Simulation summary

Q: What does DFT-r2SCAN give for hexagonal La7Ni3 (P6_3mc, No. 186)?
A: The product of resistivity and electron mean free path along the least favourable axis is 36.8 ×10⁻¹⁶ Ω m².

Q: What does r2SCAN shifted to the HSE06 gap give for rhombohedral K3ReTeO8 (R3m, No. 160)?
A: The energy at which direct absorption first reaches 1 per micrometre is 4.97 eV, the calculated blueshift of the absorption onset from the bandgap is 0.15 eV, the energy at which direct absorption first reaches 10 per micrometre is 5.57 eV, the coefficient of direct absorption for 589 nm light is 0.00 per μm and the ideal solar cell efficiency η (thickness L = 0.5 μm, direct absorption) is 0.0 %.

Q: What does r2SCAN+U give for monoclinic RbFeIrO6 (C2, No. 5)?
A: The closest Ir–O contact distance is 1.80 Å, the closest Fe–O contact distance is 1.83 Å and the closest Rb–O contact distance is 2.86 Å.

Q: What does r2SCAN+rVV10 give for trigonal LiTlNpCl6 (P-31c, No. 163)?
A: The conduction-band effective mass parallel to the ab plane is 22 mₑ and the conduction-band effective mass along c is 43 mₑ.

Q: What does DFT-r2SCAN give for monoclinic Rh2Pt6Cu (C2/m, No. 12)?
A: The total magnetic moment per atom is 0.36 Bohr magnetons per atom.

Task: estimate the DFT-r2SCAN result for rhombohedral Nb3MnFe8 (R3m, No. 160).
Answer: closest Fe–Fe contact distance 2.41 Å, closest Nb–Fe contact distance 2.78 Å and closest Mn–Fe contact distance 2.83 Å

Task: estimate the r2SCAN+U result for monoclinic Ho2CuB4O10 (P2_1/c, No. 14).
Answer: local magnetic moment on Cu excluding 4f moments 0.71 Bohr magnetons

Q: What does DFT-r2SCAN give for Nb6Mo5Cr (Immm)?
A: The electric field gradient (EFG) V_zz at chromium nuclei is 0.43 ×10²¹ V/m², the asymmetry parameter of the electric field gradient at Cr is 0.08, the Cr NQCC (absolute value) is 1.55 MHz and the highest-frequency Cr NQR line is 0.778 MHz.

Q: What does DFT-r2SCAN give for tetragonal MgAg12In3 (P4/mmm, No. 123)?
A: The ΔH_f is -0.06 eV atom⁻¹.

Task: estimate the DFT-r2SCAN result for LiTlTcF6 (P-31c).
Answer: T_N 1.2 K, mean-field ordering temperature 1.4 K, Weiss temperature -1.6 K and bandwidth of the spin-wave dispersion 0.26 meV

Task: estimate the r2SCAN+rVV10 result for orthorhombic Np2OF8 (Immm, No. 71).
Answer: density of states effective mass for electrons 23 mₑ, CB effective density of states at 300 K 2.8e+21 cm^-3, energy separation to the next conduction band of the same spin 0.00 eV, hole eff. mass 15 mₑ, density of states effective mass of holes 18 mₑ and N_v at 300 K 2e+21 cm^-3

Task: estimate the r2SCAN+rVV10 result for monoclinic CsTlTiSe3 (C2/m, No. 12).
Answer: hole eff. mass (b direction) 1.4 mₑ, effective mass of holes at 7° to the ab-plane normal 3.7 mₑ and hole effective mass m_h* at 7° from [100] 14 mₑ

Q: What does DFT-r2SCAN give for cubic CaNi4Sb12 (Im-3, No. 204)?
A: The imaginary part of the dielectric constant due to interband transitions at 0.5 eV is 98, the imaginary part of the dielectric constant due to interband transitions at 0.75 eV is 52, the imaginary part of the dielectric constant due to interband transitions at 1 eV is 34, the imaginary part of the dielectric constant due to interband transitions at 1.25 eV is 31, the imaginary part of the dielectric constant due to interband transitions at 1.5 eV is 30 and the imaginary part of the dielectric constant due to interband transitions at 2 eV is 24.

Q: What does r2SCAN+rVV10 shifted to the HSE06 gap give for monoclinic MgAs2 (P2_1/c, No. 14)?
A: The refractive index in the long-wavelength limit is 2.85, the high-frequency dielectric constant is 8.10, the optical constant n at 589 nm is 3.18, the long-wavelength refractive-index anisotropy is 0.165, the birefringence (λ = 589 nm) is 0.219 and the energy at which direct absorption first reaches 1 per micrometre is 1.22 eV.

Task: estimate the r2SCAN+rVV10 result for Cs2HgSb4S8 (P-1).
Answer: average QTAIM atomic volume of Cs 38.5 Å3, average QTAIM atomic volume of Hg 24.1 Å3, average QTAIM atomic volume of Sb 24.9 Å3 and average QTAIM atomic volume of S 31.2 Å3

Q: What does r2SCAN+rVV10 shifted to the HSE06 gap give for triclinic C11H9F3RuS (P-1, No. 2)?
A: The refractive index in the long-wavelength limit is 1.78, the high-frequency dielectric constant is 3.18, the optical constant n at 589 nm is 1.82, the long-wavelength refractive-index anisotropy is 0.223, the birefringence (λ = 589 nm) is 0.257 and the Abbe number (ν_d) is 34.